Calculated properties

We ran DFT (r2SCAN) on CoIn2La8 in C2/m and found that its nearest neighbours (La–Co) is 2.52 Å, its nearest neighbours (La–La) is 2.99 Å and its nearest neighbours (La–In) is 3.41 Å.
When ordered Cd0.75Zn0.25Te in P-43m is calculated with r2SCAN+rVV10, the nearest neighbours (Zn–Te) is 2.66 Å and the nearest neighbours (Cd–Te) is 2.82 Å.
We ran DFT (r2SCAN) on MnNiSc in Imma and found that its nearest neighbours (Mn–Ni) is 2.49 Å and its nearest neighbours (Sc–Ni) is 2.83 Å.
When La8Co3Pt2 in C2/m is calculated with DFT (r2SCAN), the nearest neighbours (La–Co) is 2.67 Å and the nearest neighbours (La–Pt) is 3.01 Å.
We ran r2SCAN+rVV10 on RbAc2I7 in Cmmm and found that its nearest neighbours (Ac–I) is 3.23 Å and its nearest neighbours (Rb–I) is 4.32 Å.
When Pb2PdF6 in Cmce is calculated with DFT (r2SCAN), the nearest neighbours (Pd–F) is 1.98 Å and the nearest neighbours (Pb–F) is 2.52 Å.
We ran DFT (r2SCAN) on W5MoCr4 in P4/mmm and found that its nearest neighbours (W–Cr) is 2.62 Å and its nearest neighbours (W–Mo) is 2.70 Å.
We ran r2SCAN+rVV10 on Cl6GaInPa in P-31c and found that its nearest neighbours (Pa–Cl) is 2.65 Å, its nearest neighbours (Ga–Cl) is 2.97 Å and its nearest neighbours (In–Cl) is 3.13 Å.
We ran r2SCAN+rVV10 on RbHoSiSe4 in P21/m and found that its nearest neighbours (Si–Se) is 2.24 Å, its nearest neighbours (Ho–Se) is 2.84 Å and its nearest neighbours (Rb–Se) is 3.32 Å.
When CaFGe in R-3m is calculated with DFT (r2SCAN), the nearest neighbours (Ca–F) is 2.33 Å and the nearest neighbours (Ge–Ge) is 2.50 Å.
We ran r2SCAN+rVV10 on CdCl6I2Pb3 in C2/m and found that its nearest neighbours (Cd–Cl) is 2.57 Å, its nearest neighbours (Pb–Cl) is 2.90 Å and its nearest neighbours (Pb–I) is 3.16 Å.
We ran DFT (r2SCAN) on GaLiRh2 in Fm-3m and found that its nearest neighbours (Li–Rh) is 2.55 Å and its nearest neighbours (Rh–Ga) is 2.55 Å.
We ran r2SCAN+rVV10 on Cl6InTl3 in P42/m and found that its nearest neighbours (In–Cl) is 2.52 Å and its nearest neighbours (Tl–Cl) is 3.15 Å.
We ran r2SCAN+rVV10 on C7H13NO4 in Pc and found that its nearest neighbours (H–O) is 0.97 Å, its nearest neighbours (H–N) is 1.02 Å, its nearest neighbours (C–H) is 1.09 Å and its nearest neighbours (C–O) is 1.24 Å.
When ScMgSn in I4/mmm is calculated with DFT (r2SCAN), the nearest neighbours (Sc–Sn) is 2.95 Å and the nearest neighbours (Mg–Mg) is 3.00 Å.
When CNb3Si in Cmcm is calculated with DFT (r2SCAN), the nearest neighbours (Nb–C) is 2.15 Å and the nearest neighbours (Nb–Si) is 2.58 Å.
When Br4I2Rb in Fddd is calculated with r2SCAN+rVV10, the nearest neighbours (I–Br) is 2.67 Å and the nearest neighbours (Rb–Br) is 3.50 Å.
When Ca5MnO6 in C2/m is calculated with r2SCAN+U, the nearest neighbours (Mn–O) is 2.31 Å and the nearest neighbours (Ca–O) is 2.35 Å.
We ran DFT (r2SCAN) on Ca2InMgN in P4/mmm and found that its nearest neighbours (Mg–N) is 2.13 Å, its nearest neighbours (Ca–N) is 2.50 Å and its nearest neighbours (Ca–In) is 3.29 Å.
We ran DFT (r2SCAN) on HfCrRuAl in F-43m and found that its nearest neighbours (Cr–Al) is 2.72 Å and its nearest neighbours (Hf–Ru) is 2.72 Å.
When AuCu2Sc6 in Immm is calculated with DFT (r2SCAN), the nearest neighbours (Cu–Cu) is 2.34 Å, the nearest neighbours (Sc–Cu) is 2.63 Å and the nearest neighbours (Sc–Au) is 2.84 Å.
We ran DFT (r2SCAN) on IrMnRhV in Pmmm and found that its nearest neighbours (Mn–Rh) is 2.64 Å and its nearest neighbours (V–Ir) is 2.64 Å.
We ran r2SCAN+rVV10 on C18H20N6O10 in C2 and found that its nearest neighbours (H–O) is 0.98 Å, its nearest neighbours (H–N) is 1.03 Å, its nearest neighbours (C–H) is 1.08 Å, its nearest neighbours (C–O) is 1.23 Å, its nearest neighbours (O–N) is 1.23 Å and its nearest neighbours (C–N) is 1.29 Å.
When CrMn8Sc3 in P1 is calculated with DFT (r2SCAN), the nearest neighbours (Mn–Mn) is 2.48 Å, the nearest neighbours (Sc–Mn) is 2.91 Å and the nearest neighbours (Cr–Mn) is 2.94 Å.
When AgGe2LaPd in I-4m2 is calculated with DFT (r2SCAN), the nearest neighbours (Ge–Ge) is 2.47 Å, the nearest neighbours (Ag–Ge) is 2.59 Å, the nearest neighbours (Pd–Ge) is 2.59 Å and the nearest neighbours (La–Ge) is 3.33 Å.
We ran DFT (r2SCAN) on Ac3Al5O14Sn in P321 and found that its nearest neighbours (Al–O) is 1.73 Å, its nearest neighbours (Sn–O) is 2.06 Å and its nearest neighbours (Ac–O) is 2.52 Å.
When GaLa3Pt3 in C2/m is calculated with DFT (r2SCAN), the nearest neighbours (Pt–Ga) is 2.50 Å and the nearest neighbours (La–Pt) is 3.00 Å.
We ran r2SCAN+rVV10 on LiSe3TlU in Cmcm and found that its nearest neighbours (Li–Se) is 2.51 Å, its nearest neighbours (U–Se) is 2.84 Å and its nearest neighbours (Tl–Se) is 3.25 Å.
When Ga2NbTi in P4/mmm is calculated with DFT (r2SCAN), the nearest neighbours (Ga–Ga) is 2.80 Å and the nearest neighbours (Ti–Nb) is 2.80 Å.
We ran DFT (r2SCAN) on AlNiPt2 in I4/mmm and found that its nearest neighbours (Pt–Al) is 2.64 Å and its nearest neighbours (Pt–Ni) is 2.64 Å.
When Ba3BiZn3 in P63/m is calculated with DFT (r2SCAN), the nearest neighbours (Zn–Zn) is 2.63 Å, the nearest neighbours (Ba–Zn) is 3.43 Å and the nearest neighbours (Ba–Bi) is 3.58 Å.
We ran DFT (r2SCAN) on GaNb2Pd in P4/mmm and found that its nearest neighbours (Nb–Nb) is 2.72 Å and its nearest neighbours (Pd–Ga) is 2.72 Å.